Simulation summary

Compound	Symmetry	Case	Method	Remark	Result	experiment
Mg6As3Bi	R-3m, no. 166	-	DFT-PBEsol	-	formation energy from the elements -0.35 eV atom⁻¹	-
Zn3CdTe4	P-43m, no. 215	-	Stillinger-Weber (force field)	-	bulk elastic modulus 54 GPa	-
La3Ni2B2N3	I4/mmm, no. 139	-	DFT-PBEsol	-	electronic DOS in a window of about ±0.2 eV centered on the Fermi energy 0.374 states/eV per atom	-
HfTiZr2O8	P-42m, no. 111	uniaxial [001] strain of +1.5%	DFT-PBEsol	-	volume per atom 10.8 Å³ per atom	-
Li2Ag3	I4/mmm	+1.6% biaxial strain in the (001) plane	DFT-PBEsol	-	volume per atom 15.6 Å³ per atom	-
HfSiGe2	Pm, no. 6	-	DFT-PBE	-	minimum optical phonon frequency ω_min at the Γ point (imaginary modes negative) 34.32 cm^-1	-
TiN	Fm-3m	on the lattice of ZrN	DFT (r2SCAN)	-	C44 135.4 GPa; VRH Poisson's ratio 0.135; polycrystalline P-wave velocity 6.828 km s⁻¹; speed of sound (shear waves, polycrystal) 4.437 km s⁻¹; elastic Debye temperature θ_D 631.8 K	unstrained TiN (cubic, Fm-3m): Poisson's ratio 0.19; unstrained TiN (rock-salt (B1), Fm-3m): Debye temperature 636 K
MgCd2HgTe4	Pm, no. 6	uniaxial [010] strain of -1.5%	HSE06@PBE	-	calculated min. direct gap 1.387 eV	-
HfWSe2Te2	-	two-dimensional (2D) nanosheet	DFT (r2SCAN)	doubtful	electron work function 5.00 eV	-
ScY	P-6m2, no. 187	-	DFT (LDA)	-	D_calc 4.255 g/cm^3; mean NN distance 3.266 Å; a 3.399 Å; c-axis length 5.220 Å; mean distance between the scandium site and the 12 closest atoms 3.333 Å	-
Na2CdSe2O6	R-3m, no. 166	-	MACE-MPA-0 (machine-learned potential)	without LO-TO splitting	ω_max(Γ) 782 cm^-1	-
MgCdCu4Si2Se8	Pm	-2% biaxial strain in the (001) plane	DFT-PBE	-	electron effective mass 0.12 m₀	-
cubic NbC	-	-	rSCAN	-	electronic DOS in a window of about ±0.2 eV centered on the Fermi energy 0.361 states/eV per atom; average v_F 8.279 10⁵ m/s	-
SrPbHf2O6	P4/mmm, no. 123	-	DFT-PBEsol	-	a 4.100 Å; c-axis length 8.205 Å; D_calc 9.002 g/cm^3; mean NN distance 2.216 Å	-
L12 LuAl3	Pm-3m	on the lattice of LuGa3	DFT (r2SCAN)	doubtful	average v_F 8.160 10⁵ m/s	-
Mo2S3Se	P3m1	+1.2% shear strain between [11-20] and [0001]	DFT (r2SCAN)	doubtful	electron effective mass 0.56 m₀	-